1. Sc₂FeRu₃C₂P₂ (Cm, monoclinic): vdW-DF2 (remark: doubtful: it includes the strain energy of another functional's geometry) mixing energy relative to ScFe₂CP and ScRu₂CP in the Cmcm structure 11.82 meV atom⁻¹